Simulation summary

BiSb3S3Te3 (R3m, No. 160) | PET-OMat-S+D3(BJ) (machine-learned potential) | B0 32 GPa
Na2CdGe (F-43m) | PBE | B0 29 GPa
Ga2Al2PSb3 (Pm, No. 6) | MACE-MPA-0+D3(BJ) (machine-learned potential) | B0 63 GPa
chalcopyrite silver gallium selenide (I-42d, No. 122) | PBE | B0 51 GPa [lab value: bulk modulus = 59.8 GPa (chalcopyrite)]
Cu (Fm-3m) | GFN1-xTB (tight binding) | B0 72 GPa [lab value: bulk modulus = 140 GPa (293 K, soft)]
TiBiFe2O6 (R3, No. 146) | MACE-MPA-0 (machine-learned potential) | B0 124 GPa
In4P3Sb (R3m, No. 160) | r2SCAN | B0 59 GPa
Ag2CuSn (P3m1, No. 156) | PET-MAD-S 1.6 (machine-learned potential) | B0 83 GPa